Within transition-state theory on r2SCAN+rVV10, the reaction O-SiH(NMe2)2* + H2O2 → O-Si(NMe2)2(OH)* + H2O (oxidant's insertion; following O-H* + SiH(NMe2)3 → O-SiH(NMe2)2* + HNMe2; the grafted Si is bonded to one O of the surface) on hydroxylated α-cristobalite SiO<sub>2</sub>(101) with 4.9 single silanols per nm² (1.63 nm² simulation cell) (remark: not checked against measurements) is found to have a log10 of the rate constant of crossing the barrier in s⁻¹ (from the adsorbed state, 300 °C) of 6.0 and a log10 of the rate constant of crossing the barrier in s⁻¹ (from the adsorbed state, 400 °C) of 7.1.
Within transition-state theory on rev-vdW-DF2//r2SCAN+rVV10, the reaction Cl* + H* → HCl(g) (recombinative desorption) at the two atoms of one dimer (Si-Cl and Si-H) on otherwise Cl-covered Si(001)-2×1 (2.36 nm² cell) (remark: r2SCAN+rVV10 missed its lab check on barriers; the products lie above the transition state; the saddle may be that of another motion) is found to have a log10 of the rate constant of crossing the barrier in s⁻¹ (400 °C) of -3.6, a log10 of the rate constant of crossing the barrier in s⁻¹ (600 °C) of 0.5, a log10 of the rate constant of crossing the barrier in s⁻¹ (800 °C) of 3.1 and a log10 of the rate constant of crossing the barrier in s⁻¹ (1000 °C) of 4.8.